Within PBEsol, a Sn atom occupying a Mg lattice site in Mg2C3 [C2/m] (1 of 24 replaced) (remark: doubtful: the cell isn't fully relaxed) is found to have a substitution energy of 2.94 eV.

A Cr atom occupying a Mn lattice site in MnPtNi2N [P4/mmm] (1 of 8 replaced) was studied in SevenNet-l3i5 (machine-learned potential), where its substitution energy equals 0.03 eV.

Pt substituting for Sb in rhombohedral Sb [R-3m] (1 in 32) was studied in BEEF-vdW (remark: doubtful: it includes the strain energy of another functional's geometry), where its substitution energy equals 0.25 eV.

A Sb atom occupying a Te lattice site (next to 1 Cd and 3 Zn) in Cd3HgZn2Te6 [Pm] (1 of 12 replaced) was studied in HSE06 (remark: doubtful: it includes the strain energy of another functional's geometry), where its substitution energy equals 1.91 eV.

Within PBEsol, a Mn atom occupying a Sc lattice site (site 2 of 2) in Sc2PbHfO6 [R3] (1 of 8 replaced) is found to have a substitution energy of 5.51 eV.

Within r2SCAN+D4, a P atom occupying a Se lattice site (site 2 of 2) in ordered Cd0.5Zn0.5Se0.5Te0.5 [I212121] (1 of 8 replaced) is found to have a substitution energy of 1.91 eV.

Within PET-OMat-S (machine-learned potential), a Cu atom occupying a Pd lattice site in Mg4Pd3 [R-3] (1 of 12 replaced) is found to have a substitution energy of 1.28 eV.

A Rb atom occupying a Ba lattice site in BaMgB2O5 [C2] (1 of 6 replaced) was studied in optB86b-vdW (remark: doubtful: it includes the strain energy of another functional's geometry), where its substitution energy equals 4.85 eV.

Within PBEsol, Se substituting for Te (site 1 of 2) in CdZn3S2Te2 [P3m1] (1 in 8) is found to have a substitution energy of -0.59 eV.

S substituting for N in Ti3Ga2N [P4132] (1 in 4) was studied in r²SCAN (remark: doubtful), where its substitution energy equals 0.76 eV.

Within r²SCAN, V substituting for Mo (next to 6 Ge and 4 Si) in WMo2Ge3Si3 [Cm] (1 in 6) (remark: doubtful: it includes the strain energy of another functional's geometry) is found to have a substitution energy of 0.09 eV.

Within BEEF-vdW, a Ba atom occupying a La lattice site in LaTi2Rh2 [I4/mmm] (1 of 5 replaced) (remark: doubtful: it includes the strain energy of another functional's geometry) is found to have a substitution energy of 1.16 eV.

Within r²SCAN, a Ru atom occupying a Fe lattice site in FePd3 [P63/mmc] (1 of 6 replaced) is found to have a substitution energy of 1.12 eV.

Within PET-OMat-S (machine-learned potential), W substituting for Ti (next to 2 Au, 6 Ga and 4 Ti) in Ti6AuGa5 [Immm] (1 in 18) is found to have a substitution energy of 1.18 eV.

An Au atom occupying an Ag lattice site (9-fold site) in MgAgSb [I-4c2] (1 of 8 replaced) was studied in r2SCAN+D3(BJ)-ATM+SOC (remark: doubtful: it includes the strain energy of another functional's geometry), where its substitution energy equals -0.48 eV.

A Br atom occupying a Te lattice site (next to 3 Al) in ordered Ga0.75Al0.25Te0.25Se0.75 [P3m1] (1 of 6 replaced) was studied in r2SCAN+D3(BJ)-ATM, where its substitution energy equals 0.50 eV.